DFT results

r²SCAN-D4//ωB97X-D3(BJ) predicts that dissociative electron ionisation of an isolated GaCl$_{2}$(NiPr$_{2}$) molecule giving neutral GaCl(NiPr$_{2}$), Cl⁺ and 2 outgoing electrons (remark: not checked against measurements) has a thermochemical threshold energy at 0 K of 17.31 eV.
ωB97M-V//ωB97X-D3(BJ) predicts that the gas-phase ion-pair formation e⁻ + P(NH2)(NHtBu)2 → P(NHtBu)2⁺ + NH2⁻ + e⁻ (remark: not checked against measurements) has a thermochemical threshold energy at 0 K of 7.90 eV.